Relaxed structures from a DFT study of Fe on Si's site at the C core of the Lomer edge dislocation in SiC (F-43m)

They can include metastable forms and reference structures, such as a clean host or a free molecule. Learned potentials proposed many of the starting structures, and made any amorphous part.

The defect in the dipole's cell (C280FeSi279, charge +1, net moment 3 μB), relaxed in r2SCAN:
560
Lattice="15.3561 -15.482 -1.5404 15.3562 15.482 1.5401 0 0 12.3218" pbc="T T T"
Si 15.318 -13.818 0.001
C 13.919 -12.65 0.001
C 16.969 -12.724 0
Si 15.751 -9.393 0.002
Si 18.828 -9.443 0.001
Si 12.739 -9.317 0.001
Si 9.729 -9.207 0
C 20.431 -8.354 0.001
C 14.277 -8.265 0.001
C 17.315 -8.303 0.002
C 8.187 -8.199 -0.001
C 11.27 -8.209 0
Si 6.649 -5.162 0.001
Si 9.725 -5.162 0.001
Si 12.733 -5.072 0.001
Si 15.728 -4.99 0.001
Si 18.814 -4.951 0.001
Si 21.956 -4.887 0.002
Si 25.114 -4.88 -0.002
C 8.187 -4.178 0.001
C 5.178 -4.06 0.001
C 11.195 -4.059 0.001
C 14.162 -3.907 0
C 17.211 -3.861 0.001
C 20.333 -3.792 0.001
C 26.741 -3.78 -0.005
C 23.531 -3.698 0.002
Si 7.038 -1.039 0.001
Si 9.337 -1.039 0.001
Si 4.179 -0.677 0.001
Si 12.196 -0.677 0.001
Si 1.129 -0.582 0
Si 15.246 -0.584 0.001
Si 18.348 -0.518 0.002
Si 28.738 -0.512 0
Si 21.537 -0.37 0.005
Si 25.547 -0.347 0.001
C 15.068 -14.905 1.541
Si 14.078 -11.562 1.541
Si 17.125 -11.631 1.541
C 18.76 -10.561 1.541
C 15.666 -10.488 1.541
C 12.678 -10.374 1.541
Si 8.187 -7.185 1.541
Si 11.271 -7.186 1.541
Si 14.286 -7.195 1.541
Si 17.324 -7.192 1.541
Si 20.432 -7.206 1.541
Si 23.542 -7.209 1.54
C 6.641 -6.179 1.541
C 9.733 -6.178 1.541
C 12.776 -6.119 1.541
C 15.786 -6.083 1.541
C 18.866 -6.075 1.541
C 21.985 -6.037 1.542
Si 8.187 -3.174 1.541
Si 5.251 -3.017 1.541
Si 11.123 -3.016 1.541
Si 14.038 -2.822 1.541
Si 17.091 -2.76 1.541
Si 20.248 -2.67 1.541
Si 26.838 -2.665 1.539
Si 23.533 -2.542 1.539
C 6.771 -2.049 1.541
C 9.603 -2.048 1.541
C 3.93 -1.759 1.541
C 12.444 -1.759 1.541
C 15.462 -1.671 1.541
C 18.556 -1.613 1.541
C 28.53 -1.609 1.539
C 21.767 -1.483 1.541
C 25.318 -1.483 1.535
Si 6.235 1.435 1.541
Si 10.14 1.435 1.541
Si 3.05 1.598 1.541
Si 13.326 1.597 1.541
Si 16.414 1.661 1.541
Si 19.434 1.756 1.542
Si 27.656 1.762 1.541
Si 22.251 2.086 1.546
C 8.188 2.409 1.541
C 4.78 2.655 1.541
C 11.595 2.655 1.541
C 14.762 2.756 1.541
C 17.814 2.827 1.541
C 20.699 3.044 1.541
C 26.387 3.047 1.541
C 23.543 3.319 1.541
Si 6.621 5.944 1.541
Si 9.753 5.945 1.541
Si 12.903 6.039 1.541
Si 15.983 6.084 1.541
Si 18.993 6.161 1.54
Si 22.004 6.271 1.539
C 8.187 7.111 1.541
C 11.298 7.131 1.541
C 14.417 7.178 1.541
C 17.455 7.216 1.54
C 20.463 7.269 1.538
Si 18.998 10.409 1.541
Si 12.913 10.537 1.536
Si 16.001 10.494 1.54
C 14.516 11.625 1.539
C 17.567 11.575 1.541
Si 24.834 2.09 1.553
Si 15.318 -13.818 3.081
C 13.919 -12.65 3.081
C 16.97 -12.725 3.081
Si 15.751 -9.393 3.079
Si 18.828 -9.443 3.08
Si 12.739 -9.317 3.08
Si 9.73 -9.207 3.081
C 20.431 -8.354 3.081
C 14.277 -8.265 3.081
C 17.315 -8.303 3.08
C 8.187 -8.199 3.082
C 11.27 -8.209 3.081
Si 6.649 -5.162 3.081
Si 9.725 -5.162 3.081
Si 12.733 -5.072 3.081
Si 15.729 -4.99 3.081
Si 18.816 -4.95 3.081
Si 21.961 -4.883 3.081
Si 25.12 -4.879 3.081
C 8.187 -4.178 3.081
C 5.178 -4.06 3.081
C 11.195 -4.059 3.081
C 14.163 -3.907 3.081
C 17.212 -3.861 3.081
C 20.336 -3.792 3.081
C 26.747 -3.787 3.081
C 23.541 -3.691 3.081
Si 7.038 -1.039 3.081
Si 9.337 -1.039 3.081
Si 4.178 -0.677 3.081
Si 12.196 -0.677 3.081
Si 1.128 -0.582 3.081
Si 15.247 -0.584 3.081
Si 18.35 -0.518 3.081
Si 28.738 -0.514 3.081
Si 21.544 -0.368 3.081
Si 25.547 -0.357 3.081
C 5.896 0.377 3.081
C 10.478 0.377 3.081
C 2.799 0.515 3.081
C 13.576 0.514 3.081
C 16.663 0.575 3.081
C 19.76 0.67 3.081
C 27.328 0.674 3.081
C 22.726 1.063 3.081
C 24.359 1.063 3.081
Si 8.188 3.576 3.081
Si 4.908 3.761 3.081
Si 11.467 3.761 3.081
Si 14.606 3.85 3.081
Si 17.655 3.917 3.081
Si 20.606 4.1 3.081
Si 26.482 4.104 3.081
Si 23.543 4.29 3.081
C 6.596 4.783 3.081
C 9.779 4.784 3.081
C 12.971 4.922 3.081
C 16.066 4.992 3.081
C 19.053 5.106 3.081
C 22.013 5.266 3.081
C 25.074 5.267 3.081
Si 11.295 8.28 3.08
Si 14.406 8.291 3.08
Si 17.444 8.285 3.081
Si 20.46 8.292 3.081
C 12.862 9.413 3.079
C 15.943 9.4 3.081
C 18.955 9.36 3.081
C 9.741 9.45 3.08
Si 14.639 12.725 3.08
Si 17.692 12.66 3.081
C 16.268 13.813 3.081
C 15.068 -14.904 4.623
Si 14.087 -11.554 4.616
Si 17.129 -11.629 4.62
C 18.762 -10.56 4.62
C 15.671 -10.484 4.618
C 12.68 -10.375 4.621
Si 8.187 -7.183 4.622
Si 11.272 -7.186 4.621
Si 14.286 -7.196 4.621
Si 17.324 -7.193 4.62
Si 20.432 -7.206 4.62
Si 23.542 -7.209 4.621
C 6.641 -6.178 4.622
C 9.734 -6.178 4.621
C 12.777 -6.119 4.621
C 15.786 -6.083 4.621
C 18.865 -6.075 4.621
C 21.985 -6.037 4.62
Si 8.187 -3.174 4.621
Si 5.251 -3.017 4.621
Si 11.123 -3.016 4.621
Si 14.038 -2.822 4.621
Si 17.091 -2.76 4.621
Si 20.248 -2.67 4.62
Si 26.838 -2.665 4.622
Si 23.533 -2.542 4.623
C 6.771 -2.049 4.621
C 9.603 -2.048 4.621
C 3.93 -1.759 4.621
C 12.444 -1.759 4.621
C 15.463 -1.671 4.621
C 18.556 -1.613 4.621
C 28.53 -1.608 4.622
C 21.767 -1.483 4.621
C 25.318 -1.483 4.626
Si 6.235 1.435 4.621
Si 10.141 1.435 4.621
Si 3.05 1.598 4.621
Si 13.326 1.597 4.621
Si 16.414 1.661 4.621
Si 19.433 1.756 4.62
Si 27.656 1.762 4.62
Si 22.251 2.086 4.616
Si 24.834 2.09 4.609
C 8.188 2.409 4.621
C 4.78 2.655 4.621
C 11.595 2.655 4.621
C 14.762 2.757 4.621
C 17.814 2.827 4.621
C 20.699 3.044 4.621
C 26.387 3.046 4.621
C 23.543 3.319 4.621
Si 6.622 5.944 4.621
Si 9.753 5.945 4.621
Si 12.902 6.04 4.621
Si 15.982 6.085 4.621
Si 18.993 6.161 4.622
Si 22.004 6.271 4.623
C 8.187 7.112 4.621
C 11.299 7.132 4.621
C 14.416 7.18 4.621
C 17.455 7.216 4.622
C 20.463 7.269 4.623
Si 18.998 10.409 4.621
Si 12.912 10.536 4.621
Si 16.001 10.494 4.621
C 14.517 11.624 4.621
C 17.568 11.575 4.621
C 24.349 1.059 6.147
Si 15.329 -13.812 6.16
C 16.977 -12.721 6.161
C 13.94 -12.632 6.152
Si 15.752 -9.394 6.16
Si 18.829 -9.442 6.161
Si 12.739 -9.318 6.161
Si 9.73 -9.206 6.162
C 20.432 -8.354 6.161
C 14.277 -8.265 6.161
C 17.315 -8.303 6.161
C 8.188 -8.198 6.162
C 11.271 -8.209 6.162
Si 6.649 -5.161 6.161
Si 9.725 -5.161 6.161
Si 12.733 -5.072 6.161
Si 15.728 -4.99 6.161
Si 18.814 -4.951 6.161
Si 21.956 -4.887 6.16
Si 25.114 -4.88 6.163
C 8.187 -4.177 6.161
C 5.178 -4.059 6.161
C 11.196 -4.059 6.161
C 14.162 -3.907 6.161
C 17.211 -3.861 6.161
C 20.333 -3.792 6.161
C 26.741 -3.78 6.167
C 23.531 -3.698 6.16
Si 7.038 -1.039 6.161
Si 9.337 -1.039 6.161
Si 4.179 -0.677 6.161
Si 12.196 -0.677 6.161
Si 1.129 -0.581 6.162
Si 15.246 -0.584 6.161
Si 18.348 -0.518 6.16
Si 28.738 -0.512 6.162
Si 21.536 -0.37 6.157
Si 25.548 -0.348 6.161
C 5.897 0.377 6.161
C 10.478 0.377 6.161
C 2.8 0.515 6.162
C 13.576 0.514 6.161
C 16.663 0.575 6.161
C 19.759 0.669 6.16
C 27.33 0.68 6.167
C 22.725 1.059 6.157
Si 8.188 3.576 6.161
Si 4.909 3.761 6.161
Si 11.468 3.761 6.161
Si 14.607 3.85 6.161
Si 17.656 3.916 6.161
Si 20.608 4.096 6.161
Si 26.484 4.103 6.158
Si 23.551 4.282 6.161
C 6.597 4.783 6.161
C 9.779 4.784 6.161
C 12.971 4.922 6.161
C 16.067 4.992 6.161
C 19.055 5.103 6.163
C 22.018 5.258 6.167
C 25.076 5.265 6.163
Si 11.295 8.28 6.162
Si 14.406 8.291 6.163
Si 17.444 8.286 6.162
Si 20.46 8.294 6.162
C 12.862 9.413 6.163
C 15.943 9.401 6.162
C 18.954 9.362 6.162
C 9.741 9.45 6.162
Si 14.639 12.725 6.162
Si 17.692 12.66 6.161
C 16.268 13.813 6.162
C 15.091 -14.897 7.702
Si 14.088 -11.554 7.702
Si 17.13 -11.628 7.701
C 18.763 -10.559 7.701
C 15.672 -10.484 7.702
C 12.679 -10.377 7.702
Si 8.188 -7.182 7.702
Si 11.272 -7.186 7.702
Si 14.286 -7.196 7.702
Si 17.323 -7.193 7.701
Si 20.431 -7.207 7.701
Si 23.54 -7.21 7.701
C 6.641 -6.178 7.702
C 9.734 -6.177 7.702
C 12.777 -6.119 7.702
C 15.786 -6.083 7.701
C 18.864 -6.076 7.701
C 21.983 -6.038 7.701
Si 8.187 -3.174 7.702
Si 5.251 -3.017 7.702
Si 11.123 -3.016 7.701
Si 14.037 -2.822 7.701
Si 17.088 -2.761 7.701
Si 20.239 -2.672 7.701
Si 26.841 -2.66 7.719
Si 23.507 -2.552 7.702
C 6.771 -2.049 7.702
C 9.603 -2.048 7.702
C 3.93 -1.758 7.702
C 12.444 -1.758 7.702
C 15.461 -1.671 7.702
C 18.552 -1.613 7.701
C 28.527 -1.602 7.707
C 21.757 -1.48 7.702
C 25.252 -1.507 7.693
Si 6.238 1.435 7.701
Si 10.141 1.435 7.702
Si 3.055 1.599 7.701
Si 13.326 1.597 7.701
Si 16.414 1.66 7.701
Si 19.432 1.753 7.699
Si 27.692 1.784 7.699
Si 22.251 2.079 7.686
Si 24.858 2.068 7.659
C 8.189 2.409 7.702
C 4.783 2.656 7.701
C 11.596 2.655 7.701
C 14.763 2.756 7.702
C 17.816 2.826 7.702
C 20.704 3.038 7.703
C 26.392 3.041 7.703
C 23.557 3.297 7.712
Si 6.622 5.944 7.701
Si 9.753 5.945 7.702
Si 12.903 6.039 7.702
Si 15.984 6.084 7.702
Si 18.994 6.161 7.702
Si 22.005 6.272 7.703
C 8.187 7.111 7.701
C 11.299 7.131 7.702
C 14.417 7.178 7.702
C 17.456 7.216 7.702
C 20.463 7.27 7.703
Si 18.997 10.41 7.702
Si 12.913 10.537 7.706
Si 16.001 10.494 7.702
C 14.516 11.626 7.704
C 17.567 11.575 7.702
Si 15.33 -13.812 9.243
C 16.977 -12.721 9.242
Si 15.751 -9.394 9.243
Si 18.829 -9.443 9.242
Si 12.739 -9.318 9.242
Si 9.73 -9.206 9.241
C 20.431 -8.354 9.242
C 14.277 -8.265 9.242
C 17.315 -8.303 9.242
C 8.188 -8.198 9.241
C 11.271 -8.209 9.241
Si 6.649 -5.161 9.242
Si 9.725 -5.161 9.242
Si 12.733 -5.072 9.242
Si 15.727 -4.99 9.242
Si 18.813 -4.952 9.242
Si 21.953 -4.889 9.242
Si 25.112 -4.883 9.242
C 8.187 -4.177 9.242
C 5.178 -4.059 9.242
C 11.196 -4.059 9.242
C 14.162 -3.907 9.242
C 17.21 -3.861 9.242
C 20.331 -3.792 9.242
C 26.745 -3.791 9.242
C 23.526 -3.698 9.242
Si 7.039 -1.04 9.242
Si 9.338 -1.04 9.242
Si 4.183 -0.677 9.242
Si 12.196 -0.677 9.242
Si 1.139 -0.58 9.242
Si 15.245 -0.584 9.242
Si 18.342 -0.52 9.242
Si 28.753 -0.495 9.242
Si 21.507 -0.379 9.242
Fe 25.594 -0.319 9.241
C 5.9 0.377 9.242
C 10.478 0.377 9.242
C 2.807 0.517 9.242
C 13.576 0.514 9.242
C 16.662 0.574 9.242
C 19.756 0.667 9.242
C 27.421 0.757 9.242
C 22.722 1.05 9.242
C 24.25 1.02 9.242
Si 8.189 3.576 9.242
Si 4.91 3.761 9.242
Si 11.468 3.76 9.242
Si 14.608 3.849 9.242
Si 17.657 3.916 9.242
Si 20.61 4.096 9.242
Si 26.482 4.101 9.242
Si 23.552 4.282 9.242
C 6.598 4.783 9.242
C 9.779 4.784 9.242
C 12.972 4.921 9.242
C 16.068 4.991 9.242
C 19.057 5.102 9.242
C 22.02 5.258 9.242
C 25.076 5.265 9.242
Si 11.295 8.278 9.242
Si 14.407 8.289 9.242
Si 17.445 8.285 9.242
Si 20.46 8.294 9.242
C 9.739 9.449 9.242
C 12.863 9.409 9.242
C 15.943 9.4 9.242
C 18.954 9.362 9.242
Si 14.638 12.727 9.244
Si 17.692 12.66 9.242
C 16.268 13.814 9.243
C 13.939 -12.632 9.251
C 15.068 -14.903 10.78
Si 14.087 -11.554 10.787
Si 17.129 -11.629 10.783
C 18.762 -10.56 10.783
C 15.671 -10.484 10.785
C 12.68 -10.375 10.782
Si 8.187 -7.183 10.782
Si 11.272 -7.186 10.782
Si 14.286 -7.196 10.782
Si 17.323 -7.193 10.783
Si 20.431 -7.207 10.782
Si 23.54 -7.21 10.782
C 6.641 -6.178 10.782
C 9.733 -6.178 10.782
C 12.776 -6.119 10.782
C 15.786 -6.083 10.782
C 18.864 -6.076 10.782
C 21.983 -6.038 10.783
Si 8.187 -3.174 10.782
Si 5.251 -3.017 10.782
Si 11.123 -3.016 10.782
Si 14.037 -2.822 10.782
Si 17.088 -2.761 10.782
Si 20.239 -2.672 10.782
Si 26.841 -2.66 10.764
Si 23.507 -2.551 10.781
C 6.771 -2.049 10.782
C 9.603 -2.049 10.782
C 3.93 -1.759 10.782
C 12.444 -1.759 10.782
C 15.461 -1.671 10.782
C 18.552 -1.613 10.782
C 28.527 -1.602 10.776
C 21.757 -1.48 10.782
C 25.252 -1.507 10.79
Si 6.238 1.435 10.782
Si 10.141 1.435 10.782
Si 3.055 1.599 10.782
Si 13.326 1.597 10.782
Si 16.414 1.66 10.783
Si 19.432 1.753 10.784
Si 27.692 1.784 10.784
Si 22.251 2.079 10.798
Si 24.858 2.068 10.824
C 8.189 2.408 10.782
C 4.783 2.656 10.782
C 11.596 2.655 10.782
C 14.763 2.756 10.782
C 17.816 2.826 10.782
C 20.704 3.038 10.781
C 26.392 3.041 10.781
C 23.557 3.297 10.772
Si 6.622 5.944 10.782
Si 9.753 5.944 10.782
Si 12.903 6.039 10.782
Si 15.984 6.084 10.782
Si 18.994 6.161 10.782
Si 22.005 6.272 10.78
C 8.187 7.111 10.782
C 11.299 7.13 10.782
C 14.417 7.178 10.782
C 17.456 7.215 10.782
C 20.463 7.27 10.781
Si 18.997 10.41 10.782
Si 12.914 10.531 10.782
Si 16.001 10.493 10.782
C 14.515 11.624 10.782
C 17.567 11.575 10.782
C 5.897 0.377 12.322
C 10.478 0.377 12.322
C 2.8 0.515 12.322
C 13.576 0.514 12.322
C 16.663 0.575 12.323
C 19.759 0.669 12.323
C 27.33 0.68 12.316
C 22.725 1.059 12.327
C 24.349 1.059 12.337
Si 8.188 3.576 12.323
Si 4.909 3.761 12.323
Si 11.468 3.76 12.322
Si 14.607 3.849 12.323
Si 17.656 3.916 12.323
Si 20.608 4.096 12.323
Si 26.484 4.103 12.326
Si 23.551 4.282 12.322
C 6.597 4.783 12.323
C 9.779 4.783 12.322
C 12.971 4.922 12.322
C 16.067 4.991 12.322
C 19.055 5.103 12.321
C 22.018 5.258 12.316
C 25.076 5.265 12.32
Si 11.295 8.278 12.322
Si 14.407 8.289 12.322
Si 17.445 8.285 12.322
Si 20.46 8.294 12.321
C 9.739 9.449 12.322
C 12.863 9.409 12.322
C 15.943 9.4 12.322
C 18.954 9.361 12.322
Si 14.638 12.727 12.321
Si 17.692 12.66 12.322
C 16.268 13.813 12.322
